First-principles data

## tistarite (titanium sesquioxide), neutral titanium self-interstitial (Ti_i), 40-atom cell
GFN1-xTB (tight binding) results
density of states within about 0.4 eV of the Fermi energy: 1.502 states/eV per atom

## B3C6P2N (P1)
DFT (PBEsol) results
hole conductivity effective mass (directional harmonic mean): 0.374 m₀
G_Hill: 293.8 GPa
polycrystalline Young's modulus (Hill): 660.8 GPa
highest phonon frequency at q = 0 for the cell used in the calculation: 1114 cm⁻¹
ΔE_mix vs. Pmm2 BC2N and Pmm2 BC2P: 104.9 meV/atom

## IrWO5 (Amm2), neutral missing oxygen atom (v_O) (next to 2 Ir and 1 W), 28-atom cell, from the pure elements
DFT (PBE) results
defect formation energy: 2.18 eV

## Ge3C(11-20) (P3m1), 3.6 Å film
DFT (PBE) results
surface energy σ: 0.30 J m-2

## CoP2 (P21/c), (010) surface, 11.1 Å film
PET-OMat-S (machine-learned potential) results
surface energy σ: 1.47 J m-2

## strontium magnesium niobate (P-3m1)
DFT (PBE) results
E_f: -2.92 eV/atom

## α-NaFeO2-type potassium bismuth sulfide(11-20), 8.2 Å film
HSE06@PBE results
valence band maximum below the vacuum level: 4.87 eV

## Hg2PbSnS4 (Cmmm)
r2SCAN meta-GGA results
density of states within about 0.4 eV of the Fermi energy: 0.232 states/eV per atom
highest phonon frequency at q = 0 for the cell used in the calculation: 241.4 cm⁻¹